First-principles data

Calculations on a Te substitutional on N (Te_N) in 3R beta-CCuNS (1 out of 13) with DFT-LDA yield a net spin moment of the cell of 1 μB and a largest spin moment on one atom of 0.272 μB. With GGA-PBEsol, we obtain for Ag2GeMgO4 [I-4] a lattice constant a of 4.994 Å, a lattice constant c of 8.731 Å, a density of 5.745 g/cm³, a mean distance to the nearest neighbour of 1.935 Å and a shortest distance between two atoms of 1.767 Å. Calculations on a Cd substitutional on Sb (Cd_Sb) in a sheet of Cu2S5Sb2 (1 out of 8) with r2SCAN+D3(BJ)-ATM (remark: doubtful) yield a work function of 6.0 eV. With r²SCAN, we obtain for a B substitutional on O (B_O) (site 1 of 2) in 6H-BaFeO3 [P6_3/mmc] (1 out of 18) (remark: doubtful) a density of states within about 0.4 eV of the Fermi level of 0.305 states/eV per atom, a spin polarisation near the Fermi level of -10.57 % and a net spin moment of the cell of 24.73 μB. Calculations on As4Hf2Pd4Zr [I-42m] with PBEsol+DMFT yield a largest lasting moment of a d shell in the paramagnet of 0.009 μB and a largest instantaneous moment of a d shell of 0.824 μB. Calculations on CoFe3NbZr [R3m] with PET-OMat-S (machine-learned potential) (remark: not the ground state) yield a formation energy of -0.2 eV/atom. Calculations on ZnInF6 [R-3] with mTASK yield a calculated band gap of 0.0 eV. With GGA-PBEsol, we obtain for AuPt2Sn6 [P-31m] a formation energy of -0.3 eV/atom. With PET-MAD-S 1.6 (machine-learned potential), we obtain for a Cd substitutional on Ag (Cd_Ag) in AgCNO [P2_1/m] (1 out of 8) (remark: doubtful: it includes the strain energy of another functional's geometry) a substitution energy of -0.5 eV. With EV93, we obtain for Ca2PdSi3Zn4 [P-4m2] a density of states within about 0.4 eV of the Fermi level of 0.306 states/eV per atom. Calculations on the (010) face of Pd5Pt [C2/m] (thickness t = 12.4 Å) with GGA-PBEsol yield a work function of 5.0 eV. Calculations on a Se substitutional on O (Se_O) (next to 2 Ca and 3 Ti) in CaO4Ti2 [Cmcm] (1 out of 24) with r²SCAN yield a lattice constant a of 3.107 Å, a lattice constant b of 9.795 Å, a lattice constant c of 10.22 Å, a mean distance from the doped site to its 5 nearest neighbours of 2.483 Å and a change in volume per atom of 4.017 %. Calculations on Cu4Al3 [R3m] with BLYP yield a calculated band gap of 0.0 eV. Experimentally, Cu4Al3 (monoclinic) has a band gap of 0 eV (metallic, no gap). With GGA-PBEsol, we obtain for a neutral Ni vacancy defect (Va_Ni) (next to 4 Ni, 6 Pt and 2 V) in Ni6Pt5V [Immm] (36-atom simulation cell) a density of states within about 0.4 eV of the Fermi level of 1.350 states/eV per atom. With HSE, we obtain for the (11-20) surface of LiMnIrO6 [P312] (5.0 Å film) an ionization potential of 8.0 eV. With GGA-PBEsol, we obtain for a (110) film of Ni4Zn (about 12 Å thick ({210} on the underlying cubic axes), with Co for the outermost Ni) a magnetic moment of 0.5 μB/atom.